First-principles data

| Formula | Case | Functional | Remark | Core-level Ir 4f7/2 binding energy (from the Fermi level, calibrated to one measured line) [eV] | Core-level Ir 4f7/2 binding-energy shift (relative to the substrate's own line) [eV] | Initial-state part of the Ir 4f7/2 shift (relative to the substrate's own line) [eV] | Final-state (screening) part of the Ir 4f7/2 shift (relative to the substrate's own line) [eV] |
|---|---|---|---|---|---|---|---|
| Ir(111)-(2×2)-O (θ = 1/4, fcc sites) | surface Ir atom (bonded to 9 Ir, and to 2 C of the adsorbate; 1.0 Å below the adsorbate-free surface's top heavy atom) beside intact adsorbed CpH, adsorption density 0.98 nm⁻² | r²SCAN ΔSCF on r²SCAN+rVV10 geometries | its lab check passed, but had no case like this; a bond of the surface opens | 60.48 | -0.33 | -0.51 | 0.18 |